Calculated properties

crystal; space group; system; method; work function [eV]; experiment
(10-10)-oriented MoOs3 surface; P63/mmc; -; r²SCAN; 4.97; -
Pd2Ge; Pnma; (210) surface; r²SCAN; 4.80; -
(001)-oriented SnSbTe3 surface; P21/m; -; r2SCAN+rVV10; 4.98; -
(110)-oriented RuB4 surface; Pmmn; -; r²SCAN; 5.36; -
(310)-oriented Sc3SnB surface; Pm-3m; -; r²SCAN; 3.31; -
(114)-oriented Nb3B4 surface; Immm; -; r²SCAN; 3.80; Nb3B4 (Immm): work function = 3.88 eV (extrapolated to 0 K from linear high-temperature dependence)
(20-1)-oriented Sr2Rh2Al surface; C2/c; -; r²SCAN; 2.91; -
(111)-oriented AuCd3 surface; Pm-3m; -; r²SCAN; 4.27; -
(10-11)-oriented TbGa3 surface; P63/mmc; -; r²SCAN; 4.14; -
Sr3Cu4Zn4; Immm; (103) surface; r²SCAN; 2.82; -
(100)-oriented SrPtGe surface; P213; -; r2SCAN+rVV10; 3.37; -
CaPd2O4; I41/a; (110) surface; r²SCAN; 5.08; -
(310)-oriented Sc8C2N3 surface; C2/m; -; r²SCAN; 3.18; -
(110)-oriented Pu2AlSi2 surface; Immm; -; r²SCAN; 4.14; -
(10-17)-oriented InSnTe2 surface; R-3m; -; r2SCAN+rVV10; 4.40; -
(100)-oriented V5Cr surface; Cmmm; -; r2SCAN+rVV10; 4.66; -